Computed values

| Formula | Case | Theory | Remark | Result |
|---|---|---|---|---|
| perovskite-type BaTiO3 in which calcium replaces 3 of the barium atoms in 8 formula units | one quasi-random cell, stress-free, space group Pmm2, pseudocubic axes a ≤ b ≤ c, single domain at 0 K and fixed strain | LDA | the same calculation in r2SCAN+rVV10 missed its lab check; the perovskite cell's tilts and polarity may come from its cation order; the cell is polar, so this may be a frozen ferroelectric's response | Tr(ε_static)/3 123; ε_s along a 163; static dielectric constant along b 175; zero-frequency relative permittivity for E ∥ c 30.8 |
| rutile TiO2 supercell of 12 formula units with 3 Ti replaced by Sc and another 1 Sc added interstitially | most stable configuration found, fully relaxed cell, P1 symmetry, parent rutile axes a ≤ b, monodomain response at 0 K and fixed strain | LDA | the same calculation in r2SCAN+rVV10 missed its lab check; the rutile cell can't hold a distortion that may lower it; undoped rutile TiO2 comes out much too soft | Tr(ε_static)/3 59.2; ε_s along a 47.7; static dielectric constant along b 68.3; zero-frequency relative permittivity for E ∥ c 61.4 |
| polar orthorhombic Hf0.5Zr0.5O2 (space group 29) with a cation-site Ce fraction of 6.25% | (001) growth plane, +1% biaxial strain, disorder represented by a single quasi-random Hf15Zr15Ce2O64 supercell | PBEsol | not checked against measurements | direction-averaged clamped-strain static permittivity 26.7; static dielectric constant normal to the film at fixed strain 27.3; ⟨ε_∞⟩ 5.50; static dielectric constant for E ∥ a (long axis), clamped cell 23.1; constant-strain static dielectric constant, b-axis component 29.7; low-frequency dielectric constant along [001], the polar axis, at constant strain 27.3 |
| substoichiometric polar Pca2_1 ZrO2 with uncompensated oxygen vacancies occupying 1.56% of the O sublattice | fully relaxed Zr32O63 supercell | LDA | not checked against measurements | direction-averaged clamped-strain static permittivity 24.5; ⟨ε_∞⟩ 5.78; static dielectric constant for E ∥ a (long axis), clamped cell 21.5; constant-strain static dielectric constant, b-axis component 26.7; low-frequency dielectric constant along [001], the polar axis, at constant strain 25.5 |
| polar orthorhombic (Pca21) HfO2 with Ti on 6.25% of the cation sites | (001) film at 0% biaxial strain, one quasi-random Hf30Ti2O64 cell | r²SCAN+rVV10 | not checked against measurements | direction-averaged clamped-strain static permittivity 23.0; static dielectric constant normal to the film at fixed strain 23.6; ⟨ε_∞⟩ 4.87; static dielectric constant for E ∥ a (long axis), clamped cell 20.3; constant-strain static dielectric constant, b-axis component 25.3; low-frequency dielectric constant along [001], the polar axis, at constant strain 23.6 |
| monoclinic (P21/c) ZrO2 with Y on 12.5% of the cation sites and W on 6.25% of the cation sites | stress-free, one quasi-random Zr26Y4W2O64 cell | HSE06 | - | direction-averaged clamped-strain static permittivity 20.6; smallest principal component of the clamped static dielectric tensor 16.6; intermediate principal static dielectric constant at constant strain 21.5; largest principal static ε_r at constant strain 23.7 |
| (K, Ta) co-doped Ruddlesden-Popper Sr2TiO4 (2 K on Sr sites and 2 Ta on Ti sites per 4 formula units) | lowest arrangement found, stress-free, space group P4mm, the ideal Ruddlesden-Popper cell's axes a ≤ b, single domain at 0 K and fixed strain | LDA | the same calculation in r2SCAN+rVV10 missed its lab check; a very soft mode makes the permittivity uncertain along one axis; functionals disagree on whether it's polar; the cell is polar, so this may be a frozen ferroelectric's response; its symmetry isn't settled | Tr(ε_static)/3 214; ε_s along a 314; static dielectric constant along b 314; zero-frequency relative permittivity for E ∥ c 13.7 |
| tetragonal (P42/nmc) Hf0.5Zr0.5O2 with Ga on 6.25% of the cation sites and compensating vacancies on 1.56% of the O sites | stress-free, one quasi-random Hf15Zr15Ga2O63 cell | HSE06 | the same calculation in r2SCAN+rVV10 missed its lab check; the tetragonal cell is distorted, and is tetragonal only on average; linear only in small fields | direction-averaged clamped-strain static permittivity 42.9; smallest principal component of the clamped static dielectric tensor 19.3; intermediate principal static dielectric constant at constant strain 45.9; largest principal static ε_r at constant strain 63.5 |
| P42/nmc-phase HfO2 whose cation sites are 6.25% Al and whose O sites are 1.56% vacant, the vacancies compensating the dopant | σ = 0, single SQS configuration, Hf30Al2O63 | r²SCAN+rVV10 | this method missed its lab check; the tetragonal cell is distorted, and is tetragonal only on average | direction-averaged clamped-strain static permittivity 28.7; smallest principal component of the clamped static dielectric tensor 20.9; intermediate principal static dielectric constant at constant strain 30.8; largest principal static ε_r at constant strain 34.3 |
| P42/nmc-phase HfO2 whose cation sites are 6.25% Pr and whose O sites are 1.56% vacant, the vacancies compensating the dopant | σ = 0, single SQS configuration, Hf30Pr2O63 | HSE06 | the same calculation in r2SCAN+rVV10 missed its lab check; the tetragonal cell is distorted, and is tetragonal only on average; the cell is held, and may deform if free; linear only in small fields | direction-averaged clamped-strain static permittivity 35.1; smallest principal component of the clamped static dielectric tensor 19.7; intermediate principal static dielectric constant at constant strain 35.7; largest principal static ε_r at constant strain 49.9 |
| ZrO2 with the monoclinic P21/c structure and dual cation substitution by Lu (3.12%) and Nb (3.12%) | σ = 0, single SQS configuration, Zr30LuNbO64 | r²SCAN+rVV10 | - | direction-averaged clamped-strain static permittivity 20.1; smallest principal component of the clamped static dielectric tensor 16.2; intermediate principal static dielectric constant at constant strain 21.2; largest principal static ε_r at constant strain 22.9 |
| anatase TiO2 with 1 Y for Ti and 1 Ta for Ti in 16 formula units | lowest arrangement found, stress-free, space group P1, the ideal anatase cell's axes a ≤ b, single domain at 0 K and fixed strain | PBEsol | the same calculation in r2SCAN+rVV10 missed its lab check; the cell is polar, so this may be a frozen ferroelectric's response | Tr(ε_static)/3 50.6; ε_s along a 59.1; static dielectric constant along b 63.9; zero-frequency relative permittivity for E ∥ c 28.7 |
| polar orthorhombic (Pca21) HfO2 with Ca on 3.12% of the cation sites and compensating vacancies on 1.56% of the O sites | (111) film at -1% biaxial strain, one quasi-random Hf31CaO63 cell | PBEsol | not checked against measurements | direction-averaged clamped-strain static permittivity 21.6; static dielectric constant normal to the film at fixed strain 22.7; ⟨ε_∞⟩ 5.07; static dielectric constant for E ∥ a (long axis), clamped cell 19.3; constant-strain static dielectric constant, b-axis component 23.2; low-frequency dielectric constant along [001], the polar axis, at constant strain 22.3 |
| polar orthorhombic (Pca21) ZrO2 with Be on 3.12% of the cation sites and compensating vacancies on 1.56% of the O sites | (111) film at -2% biaxial strain, one quasi-random Zr31BeO63 cell | LDA | not checked against measurements | direction-averaged clamped-strain static permittivity 23.4; static dielectric constant normal to the film at fixed strain 25.1; ⟨ε_∞⟩ 5.43; static dielectric constant for E ∥ a (long axis), clamped cell 20.1; constant-strain static dielectric constant, b-axis component 24.7; low-frequency dielectric constant along [001], the polar axis, at constant strain 25.4 |
| P42/nmc-phase ZrO2 whose cation sites are 6.25% Sr and whose O sites are 3.12% vacant, the vacancies compensating the dopant | Zr30Sr2O62 SQS supercell, one configuration, matched to the polar phase's (001) plane at 0% biaxial strain, own lowest-energy orientation | r²SCAN | the same calculation in r2SCAN+rVV10 missed its lab check; the tetragonal cell is distorted, and is tetragonal only on average | direction-averaged clamped-strain static permittivity 37.3; static ε^S_33 in the film frame, with the fourfold axis in the film plane 40.9; smallest principal component of the clamped static dielectric tensor 23.5; intermediate principal static dielectric constant at constant strain 35.7; largest principal static ε_r at constant strain 52.9 |
| monoclinic Hf0.75Zr0.25O2, space group P21/c | σ = 0, single SQS configuration, Hf24Zr8O64 | r²SCAN | - | direction-averaged clamped-strain static permittivity 18.2; smallest principal component of the clamped static dielectric tensor 15.0; intermediate principal static dielectric constant at constant strain 18.9; largest principal static ε_r at constant strain 20.8 |
| P42/nmc-phase ZrO2 whose cation sites are 12.5% Nd and whose O sites are 3.12% vacant, the vacancies compensating the dopant | σ = 0, single SQS configuration, Zr28Nd4O62 | r²SCAN+rVV10 | this method missed its lab check | direction-averaged clamped-strain static permittivity 34.7; smallest principal component of the clamped static dielectric tensor 25.1; intermediate principal static dielectric constant at constant strain 35.0; largest principal static ε_r at constant strain 44.1 |
| P42/nmc-phase ZrO2 whose cation sites are 6.25% Zn and whose O sites are 3.12% vacant, the vacancies compensating the dopant | σ = 0, single SQS configuration, Zr30Zn2O62 | r²SCAN | the same calculation in r2SCAN+rVV10 missed its lab check | direction-averaged clamped-strain static permittivity 42.9; smallest principal component of the clamped static dielectric tensor 20.2; intermediate principal static dielectric constant at constant strain 49.8; largest principal static ε_r at constant strain 58.8 |
| polar orthorhombic ZrO2 containing Ge on 3.12% of cation sites and uncompensated V_O on 3.12% of O sites | σ = 0, single SQS configuration, Zr31GeO62 | HSE06 | not checked against measurements | direction-averaged clamped-strain static permittivity 25.2; ⟨ε_∞⟩ 4.90; static dielectric constant for E ∥ a (long axis), clamped cell 20.8; constant-strain static dielectric constant, b-axis component 27.4; low-frequency dielectric constant along [001], the polar axis, at constant strain 27.4 |
| t-phase (P42/nmc) Hf0.5Zr0.5O2 with an uncompensated O-vacancy concentration of 1.56% of O sites | Hf16Zr16O63 SQS supercell, one configuration, matched to the polar phase's (001) plane at 0% biaxial strain, own lowest-energy orientation | r²SCAN | the same calculation in r2SCAN+rVV10 missed its lab check | direction-averaged clamped-strain static permittivity 87.8; static ε^S_33 in the film frame, with the fourfold axis in the film plane 124.0; smallest principal component of the clamped static dielectric tensor 17.5; intermediate principal static dielectric constant at constant strain 103.9; largest principal static ε_r at constant strain 142.0 |
| tetragonal P42/nmc ZrO2 co-doped with Ta on 12.5% of cation sites and N on 6.25% of anion sites | σ = 0, single SQS configuration, Zr28Ta4O60N4 | r²SCAN+rVV10 | this method missed its lab check | direction-averaged clamped-strain static permittivity 47.2; smallest principal component of the clamped static dielectric tensor 19.4; intermediate principal static dielectric constant at constant strain 55.4; largest principal static ε_r at constant strain 66.7 |
| monoclinic (P21/c) HfO2 in which Zr takes 50% of the metal sites by successively filling neighbouring metal planes normal to the a axis of the polar structure | fully relaxed Hf16Zr16O64 supercell | PBEsol | - | direction-averaged clamped-strain static permittivity 19.4; smallest principal component of the clamped static dielectric tensor 15.9; intermediate principal static dielectric constant at constant strain 20.1; largest principal static ε_r at constant strain 22.2 |
| Gd-substituted m-phase Hf0.5Zr0.5O2 (P21/c) with a Gd cation fraction of 6.25% and a compensating O-vacancy fraction of 1.56% | Hf15Zr15Gd2O63 SQS supercell, one configuration, matched to the polar phase's (001) plane at +2% biaxial strain, own lowest-energy orientation | r²SCAN | not checked against measurements | direction-averaged clamped-strain static permittivity 18.7; clamped out-of-plane static permittivity, with the long and twofold axes both in the film plane 20.9; ⟨ε_∞⟩ 4.62; smallest principal component of the clamped static dielectric tensor 16.1; intermediate principal static dielectric constant at constant strain 19.0; largest principal static ε_r at constant strain 20.9 |
| perovskite-type BaZrO3 | film orientation: (111), biaxial strain: +2%, SG: R-3c, axes: pseudocubic a ≤ b ≤ c, T: 0 K, single domain, constant strain | r²SCAN+rVV10 with PBEsol's Born charges and ε∞ | not checked against measurements | Tr(ε_static)/3 62.4; through-thickness static relative permittivity 49.9; ε_s along a 62.0; static dielectric constant along b 62.6; zero-frequency relative permittivity for E ∥ c 62.6 |
| perovskite-type SrTiO3 in which barium replaces 4 of the strontium atoms in 8 formula units | one quasi-random cell, (001) film at +2% biaxial strain, space group Ama2, pseudocubic axes a ≤ b, single domain at 0 K and fixed strain | PBEsol | the same calculation in r2SCAN+rVV10 missed its lab check; for one orientation of the dopants; the cell is polar, so this may be a frozen ferroelectric's response; omits the quantum motion that keeps real SrTiO3 non-polar | Tr(ε_static)/3 66.6; through-thickness static relative permittivity 112; ε_s along a 44.2; static dielectric constant along b 44.2; zero-frequency relative permittivity for E ∥ c 112 |
| (100)-oriented anatase TiO2/HfO2 superlattice | 1 and 1 cation planes in turn, stress-free, space group P21/m, the ideal anatase cell's axes, single domain at 0 K and fixed strain | PBEsol | the same calculation in r2SCAN+rVV10 missed its lab check | Tr(ε_static)/3 30.7; static permittivity ε_⊥ perpendicular to the layers 22.3; ε_s along a 22.5; static dielectric constant along b 52.0; zero-frequency relative permittivity for E ∥ c 17.5 |
| strontium- and fluorine-doped TiO2 anatase (1 Sr in place of titanium and 2 F in place of oxygen in 8 formula units) | lowest-energy configuration in the search, zero-stress geometry, symmetry P-42m, a ≤ b along the parent anatase axes, single-domain crystal at constant strain, 0 K | r²SCAN+rVV10 with PBEsol's Born charges and ε∞ | this method missed its lab check | Tr(ε_static)/3 37.6; ε_s along a 45.5; static dielectric constant along b 45.5; zero-frequency relative permittivity for E ∥ c 21.7 |
| tetragonal (P42/nmc) ZrO2 with Ti on 6.25% of the cation sites | stress-free, one quasi-random Zr30Ti2O64 cell | r²SCAN+rVV10 | this method missed its lab check; the cell is held, and may deform if free | direction-averaged clamped-strain static permittivity 50.9; smallest principal component of the clamped static dielectric tensor 19.0; intermediate principal static dielectric constant at constant strain 63.1; largest principal static ε_r at constant strain 70.5 |
| polar orthorhombic (Pca2_1) HfO2, Gd on 3.12% of cation sites, Sc on 3.12% of cation sites, compensating O vacancies on 1.56% of O sites | σ = 0, single SQS configuration, Hf30GdScO63 | LDA | - | direction-averaged clamped-strain static permittivity 21.0; static dielectric constant for E ∥ a (long axis), clamped cell 18.8; constant-strain static dielectric constant, b-axis component 22.9; low-frequency dielectric constant along [001], the polar axis, at constant strain 21.4 |
| tetragonal (P42/nmc) Hf0.5Zr0.5O2 co-doped with Y on 12.5% and Ge on 6.25% of the cation sites, with compensating vacancies on 3.12% of the O sites | σ = 0, single SQS configuration, Hf13Zr13Y4Ge2O62 | r²SCAN | the same calculation in r2SCAN+rVV10 missed its lab check; the tetragonal cell is distorted, and is tetragonal only on average | direction-averaged clamped-strain static permittivity 34.9; smallest principal component of the clamped static dielectric tensor 25.2; intermediate principal static dielectric constant at constant strain 37.7; largest principal static ε_r at constant strain 41.7 |
| tetragonal (P42/nmc) ZrO2 with Ga on 6.25% of the cation sites and Nb on 6.25% of the cation sites | stress-free, one quasi-random Zr28Ga2Nb2O64 cell | HSE06 | the same calculation in r2SCAN+rVV10 missed its lab check; the tetragonal cell is distorted, and is tetragonal only on average; the cell is held, and may deform if free | direction-averaged clamped-strain static permittivity 45.5; smallest principal component of the clamped static dielectric tensor 18.0; intermediate principal static dielectric constant at constant strain 47.9; largest principal static ε_r at constant strain 70.8 |
| perovskite CaTiO3:Y,Ta (1 Y_Ti + 1 Ta_Ti per 8 f.u.) | most favorable arrangement found, cell and ions relaxed, space group P1, pseudo-cubic axes with a ≤ b ≤ c, monodomain fixed-strain response at 0 K | r²SCAN+rVV10 with PBEsol's Born charges and ε∞ | this method missed its lab check; a very soft mode makes the permittivity uncertain along one axis; the cell is polar, so this may be a frozen ferroelectric's response; r2SCAN+rVV10 overestimates undoped CaTiO3's permittivity | Tr(ε_static)/3 146; ε_s along a 107; static dielectric constant along b 250; zero-frequency relative permittivity for E ∥ c 81.1 |